First-principles data

Calculations on the reaction Si-C + CH3OH → Si-OCH3 + H-C of one molecule with one Si-C bond in a-SiBCN (8 at.% H, Si$_{28}$B$_{24}$N$_{54}$C$_8$H$_{10}$ supercell) (single typical site: bond length 1.9 Å, Si under attack with 2 N and 2 C neighbors, departing C with 2 B and 2 Si neighbors and angles to the bond of 95°, 115° and 130°) with r2SCAN+rVV10 (remark: this method missed its lab check on reaction energies; the glass is a bond-switching model; other bonds change too; this glass's gap and easiest reactions may be those of defects; the attacked bond doesn't fully break) yield a reaction energy (from the free gas and the empty glass, negative if favourable) of 2.43 eV.
Calculations on the decomposition step of surface-bound cyclic CH$_2$CH$_2$CH$_2$CH$_2$CH to cyclic CH$_2$CH$_2$CH$_2$CHCH plus adsorbed H on Rh(100) with rev-vdW-DF2 (remark: not checked against measurements) yield a reaction energy (each species adsorbed separately) of -0.51 eV.
Calculations on the reaction NH2* → NH* + H* (decomposition of an adsorbed fragment; the group's H moves to a surface C atom that is bonded to its site) at two bonded surface atoms (C-NH2 and bare C) on otherwise H-covered diamond(110) (1.07 nm² cell) with r2SCAN+rVV10 (remark: not checked against measurements) yield a reaction energy of 0.00 eV.
With r2SCAN+rVV10//rev-vdW-DF2, we obtain for the dissociation of adsorbed Ta(CH$_3$)Cl$_2$ to adsorbed TaCl$_2$ and CH$_3$ on N-terminated ε-TaN(10$\bar{1}$1) (remark: this method puts whole depositions too far uphill) a reaction energy (each species adsorbed separately) of -0.17 eV.
With RPBE//r2SCAN+rVV10, we obtain for the reaction SiH4(g) → SiH3* + H* (dissociative adsorption) at two atoms of one trimer (bare As and bare As) on clean (111)B surface of InAs with 2×2 reconstruction (lateral cell area of 1.92 nm²) (remark: not checked against measurements; other bonds change too) a reaction energy (from the separated reactants to the product) of 1.46 eV.
With HSE06-D3(BJ)//r2SCAN+rVV10, we obtain for the etch step *AsH2 + *AsH → *As + AsH3(g) (AsH3 forming from AsH2 and a neighbouring AsH; once the site has reacted with 3 HF) on GaAs(110) (clean surface) (1.35 nm² slab model) (remark: not checked against measurements; other bonds change too; the initial surface may have a lower form; the reference surface relaxed to a lower form) a reaction energy (to the separated products, at the best site found) of 1.29 eV.
With r2SCAN+rVV10//rev-vdW-DF2, we obtain for the elementary step CH$_3$OH* → CH$_2$OH* + H* on the Al/Cu-terminated η2-CuAl(001) surface, with cell axes ordered b < c < a (remark: not checked against measurements) a reaction energy (each species adsorbed separately) of 0.03 eV.
Calculations on the reaction N-H* + N-Ga(NH2)2* → (N)2Ga(NH2)* + NH3 (condensation; following N-H* + GaMe3 → N-GaMe2* + CH4 and then N-GaMe2* + NH3 → N-GaMe(NH2)* + CH4 and then N-GaMe(NH2)* + NH3 → N-Ga(NH2)2* + CH4; the grafted Ga is bonded to one N and one NH2 of the surface) on NH$_2$/NH-terminated β-Si$_3$N$_4$(0001) (6.0 and 6.0 nm⁻², respectively) (lateral cell size 1.50 nm²) with HSE06-D3(BJ)//r2SCAN+rVV10 with a CCSD(T) cluster correction (remark: not checked against measurements) yield a reaction energy (to the separated products) of 1.00 eV, a reaction energy (to the adsorbed products, before desorption) of 0.15 eV and a desorption energy of the gaseous product of 0.86 eV.
With optB88-vdW//rev-vdW-DF2, we obtain for the reaction SiCl2CH3* → CH3* + SiCl2* on Ni/Si-terminated NiSi(010) (axes b < a < c) (remark: not checked against measurements) a reaction energy (each species adsorbed separately) of -0.44 eV.
With rev-vdW-DF2, we obtain for the reaction Co(acac)3* → Co(acac)2* + acac* on Al/Co-terminated CoAl(110) (acac: acetylacetonate) (remark: this method puts whole depositions too far uphill; the program warned about an electronic state) a reaction energy (each species adsorbed separately) of -2.08 eV.
With HSE06-D3(BJ)//r2SCAN+rVV10, we obtain for the reaction H2O(g) → OH* + H* (dissociative adsorption) at two neighbouring top atoms (bare Si and bare Si) on otherwise H-covered 4H-SiC(0001) (lateral cell area of 0.98 nm²) (remark: not checked against measurements; its electronic state is in doubt) a reaction energy (from the separated reactants to the product) of -4.19 eV.
With optB88-vdW//rev-vdW-DF2, we obtain for the elementary step CCHCHCHC* → CHCHC* + CHC* over Al/Cu-terminated CuAl$_2$(101) (θ phase) (remark: not checked against measurements) a reaction energy (each species adsorbed separately) of 0.49 eV.
Calculations on the reaction Ti-O + HF → Ti-F + H-O of one molecule with one Ti-O bond in SrTiO$_3$ glass (at one 1.84 Å bond picked for a low product, with the attacked Ti bonded to 5 O, and the leaving O to 1 Ti and 4 Sr at angles of 89°, 95°, 105° and 159° to the bond) with PBE0-D3(BJ) on r2SCAN+rVV10 geometries (remark: the same calculation in r2SCAN+rVV10 missed its lab check on reaction energies; a learned potential made the glass; other bonds change too; the search is unsure in glasses with a metal; the molecule falls apart with no barrier; the attacked bond doesn't fully break) yield a reaction energy (from the free gas and the empty glass, negative if favourable) of -2.16 eV.
Calculations on the etch step (*O)2SiF2 + HF(g) + NH3(g) → (*O)SiF3 + *OH + NH3(g) (HF breaking the Si-O back bond, with NH3 as the proton's relay; once the site has reacted with 1 HF) on OH-terminated α-cristobalite SiO$_2$(101) (4.9 single silanols/nm²) (A = 1.63 nm² per surface cell) with ωB97M-V//r2SCAN+rVV10 with a CCSD(T) cluster correction (remark: not checked against measurements) yield a reaction energy (from the separated reactants to the separated products) of -0.30 eV, a reaction energy (from the separated reactants to the adsorbed products, before desorption) of -0.96 eV and a desorption energy of the gaseous product of 0.66 eV.
With PBE0-D3(BJ) on r2SCAN+rVV10 geometries, we obtain for the reaction Ge-O + HCl → Ge-Cl + H-O of one molecule with one Ge-O bond in amorphous GeO2 (at one 1.74 Å bond picked as typical, with the attacked Ge bonded to 4 O, and the leaving O to 2 Ge at an angle of 127° to the bond) (remark: the same calculation in r2SCAN+rVV10 missed its lab check on reaction energies; a learned potential made the glass; the attacked bond doesn't fully break) a reaction energy (from the free gas and the empty glass, negative if favourable) of 0.39 eV.
With r2SCAN+rVV10//rev-vdW-DF2, we obtain for the reaction AlH2(EtCp)* → AlH(EtCp)* + H* on Al/Ru-terminated RuAl(110) (remark: this method puts whole depositions too far uphill; an adsorbate's ring lies on the surface, and has nearly left its metal; the slab's lower magnetic state isn't used) a reaction energy (each species adsorbed separately) of 0.05 eV.
Calculations on the etch step (*NH)(*O)SiF2 + HF(g) + HF(g) → (*NH)SiF3 + *OH + HF(g) (HF breaking the Si-O back bond, with a second HF as the proton's relay; once the site has reacted with 1 HF) on a-Si$_2$N$_2$O slab carrying 1.7 NH$_2$, 3.4 OH and 3.4 NH per nm² of surface (reacting Si with initial Si–F 1.58, 1.60 Å, Si–O 1.62 Å and Si–N 1.68 Å, 1.62 Å bond cleaved, 1.18 nm² supercell) with RPBE//r2SCAN+rVV10 (remark: not checked against measurements; one patch of a glass that a learned potential made; one site of one small amorphous model; the surface is metastable, as it has a lower form) yield a reaction energy (from the separated reactants to the separated products, at the best site found) of -0.83 eV.
Calculations on the reaction SiHCl3* → SiCl3* + H* on Si-terminated Mo3Si(110) precovered with 14.8 F per nm² (1.35 nm² cell) with r2SCAN+rVV10//rev-vdW-DF2 (remark: not checked against measurements; the surface itself rearranges; the layer rearranges into a lower form than its reference; the layer rearranges into a higher form than its reference, and a lower one may exist; the layer has a lower arrangement that the search missed; may include a further rebuilding of the surface) yield a reaction energy (each species adsorbed separately) of -0.23 eV.
Calculations on the reaction Si-O + CH3OH → Si-OCH3 + H-O of one molecule with one Si-O bond in Si$_{27}$C$_{18}$O$_{45}$H$_{54}$ model of porous organosilicate glass (SiCOH) with two methyls for every three silicon atoms (for one representative 1.62 Å Si–O bond, attacked Si coordinated by 3 O and 1 C, leaving O by 2 Si, Si–O–Si angle 150°) with PBE0-D3(BJ) on r2SCAN+rVV10 geometries (remark: the same calculation in r2SCAN+rVV10 missed its lab check on reaction energies; the glass is a bond-switching model) yield a reaction energy (from the free gas and the empty glass, negative if favourable) of 0.17 eV.
With RPBE//rev-vdW-DF2, we obtain for the reaction Zr(N(CH3)2)3(Cp)* + H* → Zr(N(CH3)2)3* + CpH* on Al-terminated D023-ZrAl3(110) (remark: this method puts whole depositions too far uphill) a reaction energy (each species adsorbed separately) of -0.67 eV.
With RPBE//rev-vdW-DF2, we obtain for the reaction SiH2Br2* → SiH2Br* + Br* on Si/Ti-terminated C54-TiSi2(131) (axes a < b < c) (remark: not checked against measurements; an adsorbate has partly split) a reaction energy (each species adsorbed separately) of -1.16 eV.
Calculations on H atom transfer from adsorbed CH$_3$C(CH)CH$_3$ to the Si-terminated Mo$_5$Si$_3$(110) surface, leaving CH$_3$C(C)CH$_3$* with r2SCAN+rVV10//rev-vdW-DF2 (remark: not checked against measurements) yield a reaction energy (each species adsorbed separately) of -0.36 eV.
With r2SCAN+rVV10, we obtain for the reaction W-O + HBr → W-Br + H-O of one molecule with one W-O bond in WO$_3$ glass (averaged over 2 representative bonds) (remark: this method missed its lab check on reaction energies; a learned potential made the glass; its cells are open ones, with large voids; the search is unsure in glasses with a metal; many such bonds gave no path; at some sites the attacked bond doesn't fully break) a reaction energy (from the free gas and the empty glass, negative if favourable) of -0.34 eV.
With HSE06-D3(BJ)//r2SCAN+rVV10, we obtain for the etch step *Ga + *NH2 + HCl(g) → *Ga-Cl + NH3(g) (HCl turning NH2 into NH3; once the site has reacted with 1 HCl) on GaN(10-10), with one NH2 on each top Ga and one H on each top N (0.99 nm² cell) (remark: not checked against measurements; includes the relief of any strain from the step before; other bonds change too) a reaction energy (from the separated reactants to the separated products) of -0.51 eV.